## Pb4 S1 Se3 [Imma]
GFN1-xTB (tight binding) results
cell volume per atom: 25.1 Å3/atom

## Sc2 Se1 Te2 [P-6m2], -2% (0001) biaxial strain
PET-OMAD-S (machine-learned potential) results
cell volume per atom: 28.4 Å3/atom

## Hf2 O8 Ti1 V1 [Cm], +1% (100) biaxial strain
r²SCAN results
cell volume per atom: 13.2 Å3/atom

## Mo4S3Te5 [Pm]
r2SCAN+D3(BJ) results
cell volume per atom: 23.7 Å3/atom

## Li1 O6 Rb1 Ta2 [Amm2]
PET-MAD-S 1.6 (machine-learned potential) results
cell volume per atom: 12.8 Å3/atom

## B4PAsSb2 [Cm]
GGA-PBEsol results
cell volume per atom: 15.1 Å3/atom

## WMo3S6Se2 [Cm], at 2 GPa
r2SCAN+D3(BJ) results
cell volume per atom: 17.9 Å3/atom

## Sm4V4Pd8C [P4/mmm]
GGA-PBE results
cell volume per atom: 18.1 Å3/atom